monoclinic HfO2 (space group P21/c), Sr on Hf's site next to interstitial F; hybrid DFT (HSE06) (remark: Sr_Hf–F_i(0) can rearrange into a lower defect; the host may rearrange around Sr_Hf–F_i(0); Sr_Hf–F_i can rearrange into a lower defect; the host may rearrange around Sr_Hf(0); the host may rearrange around F_i(0); F_i can rearrange into a lower defect); pair binding energy for neutral pair from neutral constituents (energy cost of separating the pair) 1.80 eV